Computed values

At the r2SCAN+rVV10 level, the reaction [C4H10O3Si]H* + Hf(NMe2)4 → [C4H10O3Si]Hf(NMe2)3* + HNMe2 (Hf(NMe2)4 = tetrakis(dimethylamido)hafnium) at a full inhibitor layer of butyltrihydroxysilane (bound by Si(nBu)(OH)3 + OH* → SiC4H11O3* + H2O; 4.2 per nm²), less one molecule per cell, on amorphous HfO2 with 6.7 OH/nm² (1.19 nm² periodic slab model) (remark: one patch of a glass that a learned potential made; the reference layer relaxed to a lower form) shows a d(H–N) of the reacting pair at the TS of 1.63 Å, a d(Hf–O) of the reacting pair at the TS of 2.41 Å, a d(O–H) of the reacting pair at the TS of 1.04 Å and a d(Hf–N) of the reacting pair at the TS of 2.13 Å.